Q: What does r²SCAN give for the Si(001) surface with 2 added C and 1 added O (configuration 323340)?
A: The total energy change from the initial state is -2.93 eV.